{"formula": "Th2Fe2In", "sg": "Cmmm", "case": "(041)-oriented surface", "xc": "r²SCAN", "surface formation energy [J/m2]": 1.21}
{"formula": "SrMnRuO5", "sg": "C2", "case": "(11-1)-oriented surface", "xc": "r²SCAN", "remark": "perhaps lowered by a distortion", "surface formation energy [J/m2]": 0.68}
{"formula": "Sr2Mg3ZnP4", "sg": "P3m1", "case": "(01-13)-oriented surface", "xc": "r²SCAN", "surface formation energy [J/m2]": 0.71}
{"formula": "La2BeAlGeSi", "sg": "P6_3mc", "case": "(11-28)-oriented surface", "xc": "r²SCAN", "surface formation energy [J/m2]": 1.21}
{"formula": "Li6Cd2O2(O2)3", "sg": "R3m", "case": "(0001) surface", "xc": "r²SCAN+rVV10", "surface formation energy [J/m2]": 0.83}
{"formula": "SnNbO3F", "sg": "Pna2_1", "case": "(110)-oriented surface", "xc": "r²SCAN", "surface formation energy [J/m2]": 0.42}
{"formula": "Al3RhO6", "sg": "R3", "case": "(01-12)-oriented surface", "xc": "r²SCAN+rVV10", "surface formation energy [J/m2]": 2.08}
{"formula": "VMn2C", "sg": "Pnma", "case": "(101)-oriented surface", "xc": "r²SCAN", "surface formation energy [J/m2]": 2.71}
{"formula": "Rb4Ba6Ni5Ir5O30", "sg": "P-3m1", "case": "(0001) surface", "xc": "r²SCAN", "remark": "may be polar", "surface formation energy [J/m2]": 0.83}
{"formula": "SbAs (antimony arsenide)", "sg": "R-3m", "case": "(0001)-oriented surface", "xc": "r²SCAN+rVV10", "surface formation energy [J/m2]": 0.19}
{"formula": "Rh3O4F", "sg": "Cm", "case": "(40-1)-oriented surface", "xc": "r²SCAN", "remark": "may be polar", "surface formation energy [J/m2]": 0.80}
{"formula": "CsNa2SbSe4", "sg": "I-42m", "case": "(100)-oriented surface", "xc": "r²SCAN+rVV10", "surface formation energy [J/m2]": 0.33}
{"formula": "ZrTiO4 (zirconium titanate)", "sg": "Pca2_1", "case": "(121)-oriented surface", "xc": "r²SCAN", "surface formation energy [J/m2]": 1.27}
{"formula": "Fr4SnTe4", "sg": "P-421c", "case": "(100) surface", "xc": "r²SCAN+rVV10", "surface formation energy [J/m2]": 0.24}
{"formula": "KBiRe2O6", "sg": "Pmn21", "case": "(101) surface", "xc": "r²SCAN+rVV10", "remark": "may be polar", "surface formation energy [J/m2]": 0.86}
{"formula": "NaSrNbVO6", "sg": "P21", "case": "(120) surface", "xc": "r²SCAN", "surface formation energy [J/m2]": 1.02}